Q: What does DFT-PBEsol give for CoGe2 [C2/m, monoclinic]?
A: The bulk modulus is 141 GPa.

Q: What does EAM (force field) give for CuCo2Ni [I-4m2]?
A: The bulk modulus is 167 GPa.